Q: What does PBE give for GeSiO4 (space group F-43m)?
A: The formation energy per atom is -2.12 eV/atom.

Q: What does PBEsol give for a sheet of TiSn2S6?
A: The formation energy per atom is -0.68 eV/atom.

Q: What does PET-OMat-S (machine-learned potential) give for Mn6GaAgN2 (space group Fm-3m, #225)?
A: The formation energy per atom is -0.22 eV/atom.

Task: estimate the PBEsol result for Ti3CrW2N6 (space group P-6).
Answer: formation energy per atom -1.08 eV/atom

Q: What does PBE give for Ti3Mo5N8 (space group Pmm2, #25)?
A: The formation energy per atom is -0.89 eV/atom.

Q: What does rSCAN give for ordered Ta0.5Nb0.5 (space group Pm-3m, #221) (remark: doubtful: it includes the strain energy of another functional's geometry)?
A: The formation energy per atom is 0.01 eV/atom.

Task: estimate the PBE result for Li3Sn2Bi2 (space group C2/m, #12) (remark: doubtful: it includes the strain energy of another functional's geometry).
Answer: formation energy per atom -0.19 eV/atom

Task: estimate the PBEsol result for Fe2Ni3 (space group R-3m, #166) (remark: doubtful).
Answer: formation energy per atom 0.03 eV/atom

Q: What does WC give for Ti6AlSiC4 (space group P-6m2, #187)?
A: The formation energy per atom is -0.92 eV/atom.

Q: What does r²SCAN give for Hf3V3Al6C10 (space group P-3m1, #164) (remark: doubtful: it includes the strain energy of another functional's geometry)?
A: The formation energy per atom is -0.53 eV/atom.

Q: What does r²SCAN give for KScSn2O6 (space group Amm2, #38)?
A: The formation energy per atom is -2.20 eV/atom.

Task: estimate the PW91 result for Pd2GeBi (space group Cm, #8) (remark: doubtful: it includes the strain energy of another functional's geometry).
Answer: formation energy per atom -0.22 eV/atom

Task: estimate the PBE result for Hf2TiN3 (space group P-3m1).
Answer: formation energy per atom -1.73 eV/atom

Q: What does PBE give for Li2MgNi (space group P-43m)?
A: The formation energy per atom is -0.03 eV/atom.

Q: What does SevenNet-l3i5 (machine-learned potential) give for BaSiCO (space group P3m1, #156)?
A: The formation energy per atom is 0.16 eV/atom.

Q: What does r²SCAN give for TiWTaC3 (space group C2/c, #15) (remark: doubtful: it includes the strain energy of another functional's geometry)?
A: The formation energy per atom is -0.59 eV/atom.